Calculated properties

AgTi3Te6 (R-3, #148) by r2SCAN+rVV10 → electrons per atom (filled shells, Ag 4d) 9.8, band centre from the Fermi level (filled shells, Ag 4d) -4.85 eV, electrons per atom (filled shells, Ti 3d) 2.8, band centre from the Fermi level (filled shells, Ti 3d) -2.37 eV, electrons per atom (filled shells, Te 5s) 1.8, band centre from the Fermi level (filled shells, Te 5s) -11.50 eV
Pd8AsS2 (C2/m, #12) by r2SCAN → electrons per atom (filled shells, Pd 4d) 9.2, band centre from the Fermi level (filled shells, Pd 4d) -2.98 eV, electrons per atom (filled shells, As 4s) 1.6, band centre from the Fermi level (filled shells, As 4s) -12.18 eV, electrons per atom (filled shells, As 4p) 3.4, band centre from the Fermi level (filled shells, As 4p) -5.07 eV
half-Heusler LiMgBi (F-43m, #216) by r2SCAN+rVV10 → electrons per atom (filled shells, Bi 6s) 1.8, band centre from the valence band top (filled shells, Bi 6s) -10.51 eV, electrons per atom (filled shells, Bi 6p) 4.9, band centre from the valence band top (filled shells, Bi 6p) -1.95 eV
CaCuP2O7 (P21/c, #14) by r2SCAN → electrons per atom (filled shells, Cu 3d) 9.2, band centre from the valence band top (filled shells, Cu 3d) -1.94 eV, electrons per atom (filled shells, P 3p) 1.1, band centre from the valence band top (filled shells, P 3p) -6.14 eV, electrons per atom (filled shells, O 2p) 5.1, band centre from the valence band top (filled shells, O 2p) -3.77 eV
NaMgInCl6 (P-31c, #163) by r2SCAN+rVV10 → electrons per atom (filled shells, In 5s) 0.8, band centre from the valence band top (filled shells, In 5s) -5.92 eV, electrons per atom (filled shells, In 5p) 1.4, electrons per atom (filled shells, Cl 3p) 5.6, band centre from the valence band top (filled shells, Cl 3p) -1.28 eV
Ba2Pb2YCu3O8 (P2221) by r2SCAN+U → electrons per atom (filled shells, Y 4d) 1.2, band centre from the valence band top (filled shells, Y 4d) -3.53 eV, electrons per atom (filled shells, Cu 3d) 9.4, band centre from the valence band top (filled shells, Cu 3d) -3.46 eV, electrons per atom (filled shells, O 2p) 5.1, band centre from the valence band top (filled shells, O 2p) -2.61 eV
K2SrNi(NO2)6 (Fm-3, #202) by r2SCAN+U → electrons per atom (filled shells, O 2p) 4.5, band centre from the valence band top (filled shells, O 2p) -4.38 eV
ZrAl2Si (I4/mmm, #139) by r2SCAN → electrons per atom (filled shells, Zr 4d) 3.5, band centre from the Fermi level (filled shells, Zr 4d) -2.83 eV, electrons per atom (filled shells, Al 3p) 2.1, band centre from the Fermi level (filled shells, Al 3p) -4.07 eV, electrons per atom (filled shells, Si 3p) 2.6, band centre from the Fermi level (filled shells, Si 3p) -3.98 eV
Pd3Pt4Sb (I4/mmm) by r2SCAN → electrons per atom (filled shells, Sb 5p) 3.0, band centre from the Fermi level (filled shells, Sb 5p) -5.62 eV
Ra2SiPo2S2 (P21/m, #11) by r2SCAN+rVV10 → electrons per atom (filled shells, Si 3p) 2.4, electrons per atom (filled shells, Po 6p) 4.8, band centre from the valence band top (filled shells, Po 6p) -1.48 eV, electrons per atom (filled shells, S 3p) 5.0, band centre from the valence band top (filled shells, S 3p) -2.77 eV
Ag4Mo5O17 (P-1, #2) by r2SCAN → electrons per atom (filled shells, Ag 4d) 9.8, band centre from the valence band top (filled shells, Ag 4d) -1.75 eV, electrons per atom (filled shells, Mo 4d) 3.4, band centre from the valence band top (filled shells, Mo 4d) -5.30 eV, electrons per atom (filled shells, O 2p) 4.8, band centre from the valence band top (filled shells, O 2p) -3.83 eV
Nb2PdSe5 (C2/m, #12) by r2SCAN → electrons per atom (filled shells, Pd 4d) 9.0, band centre from the Fermi level (filled shells, Pd 4d) -2.90 eV, electrons per atom (filled shells, Nb 4d) 4.1, band centre from the Fermi level (filled shells, Nb 4d) -2.95 eV, electrons per atom (filled shells, Se 4p) 4.3, band centre from the Fermi level (filled shells, Se 4p) -3.25 eV
Na2PuO4 (Pbam, #55) by r2SCAN+U → electrons per atom (filled shells, Pu 6d) 1.6, band centre from the valence band top (filled shells, Pu 6d) -3.69 eV, electrons per atom (filled shells, Pu 5f) 4.7, band centre from the valence band top (filled shells, Pu 5f) -1.99 eV, electrons per atom (filled shells, O 2p) 4.6, band centre from the valence band top (filled shells, O 2p) -2.62 eV
FrCuAlF6 (Imma) by r2SCAN → electrons per atom (filled shells, Cu 3d) 9.1, band centre from the valence band top (filled shells, Cu 3d) -2.08 eV, electrons per atom (filled shells, Al 3p) 0.5, band centre from the valence band top (filled shells, Al 3p) -5.82 eV, electrons per atom (filled shells, F 2p) 5.7, band centre from the valence band top (filled shells, F 2p) -4.34 eV
C10H14FN5O5 (P21, #4) by r2SCAN+rVV10 → electrons per atom (filled shells, C 2p) 2.3, band centre from the valence band top (filled shells, C 2p) -6.24 eV, electrons per atom (filled shells, H 1s) 0.6, band centre from the valence band top (filled shells, H 1s) -6.68 eV, electrons per atom (filled shells, O 2p) 4.7, band centre from the valence band top (filled shells, O 2p) -4.21 eV
Rh6PtSn (C2/m) by r2SCAN → electrons per atom (filled shells, Rh 4d) 8.2, band centre from the Fermi level (filled shells, Rh 4d) -2.83 eV, electrons per atom (filled shells, Pt 5d) 8.8, band centre from the Fermi level (filled shells, Pt 5d) -3.79 eV, electrons per atom (filled shells, Sn 5s) 1.3, band centre from the Fermi level (filled shells, Sn 5s) -8.85 eV
La5PtAg4 (P4/mmm, #123) by r2SCAN → electrons per atom (filled shells, Ag 4d) 9.7, band centre from the Fermi level (filled shells, Ag 4d) -5.08 eV
NaYbIrH6 (F-43m, #216) by r2SCAN → electrons per atom (filled shells, H 1s) 1.2, band centre from the valence band top (filled shells, H 1s) -6.05 eV
AgAuSn (R-3m, #166) by r2SCAN → electrons per atom (filled shells, Ag 4d) 9.8, band centre from the Fermi level (filled shells, Ag 4d) -4.80 eV, electrons per atom (filled shells, Au 5d) 9.7, band centre from the Fermi level (filled shells, Au 5d) -5.02 eV, electrons per atom (filled shells, Sn 5s) 1.7, band centre from the Fermi level (filled shells, Sn 5s) -7.05 eV
Ge3Te2Se (Pmmn) by r2SCAN+rVV10 → electrons per atom (filled shells, Ge 4s) 1.9, band centre from the valence band top (filled shells, Ge 4s) -7.62 eV, electrons per atom (filled shells, Ge 4p) 2.1, electrons per atom (filled shells, Te 5s) 1.8, band centre from the valence band top (filled shells, Te 5s) -11.67 eV, electrons per atom (filled shells, Te 5p) 4.1
NiPtBi4 (P21/c, #14) by r2SCAN+rVV10 → electrons per atom (filled shells, Bi 6p) 3.2, band centre from the Fermi level (filled shells, Bi 6p) -2.98 eV
LiCo2Cl6 (C2/c, #15) by r2SCAN+U+rVV10 → electrons per atom (filled shells, Co 3d) 7.1, band centre from the Fermi level (filled shells, Co 3d) -3.58 eV, electrons per atom (filled shells, Cl 3p) 5.5, band centre from the Fermi level (filled shells, Cl 3p) -1.99 eV
RbAg2MnCl6 (P-1, #2) by r2SCAN+U+rVV10 → electrons per atom (filled shells, Rb 4p) 6.0, band centre from the valence band top (filled shells, Rb 4p) -9.75 eV, electrons per atom (filled shells, Ag 4d) 9.7, band centre from the valence band top (filled shells, Ag 4d) -2.62 eV, electrons per atom (filled shells, Mn 3d) 5.2, band centre from the valence band top (filled shells, Mn 3d) -2.98 eV
Zr4GeP2 (Cmcm, #63) by r2SCAN → electrons per atom (filled shells, P 3p) 3.7, band centre from the Fermi level (filled shells, P 3p) -4.10 eV